Q: What does PBE+D3(BJ) give for substitutional Sb on the Pt site (Sb_Pt) in trigonal PtSnS3Se (P3m1) ((0001) biaxial strain ε∥ = -0.8% (ordered-cell indexing), 25% Sb)?
A: The lattice constant a is 3.618 Å, the lattice constant c is 11.25 Å, the mean distance from the doped site to its 6 nearest neighbours is 2.598 Å and the change in volume per atom is 1.011 %.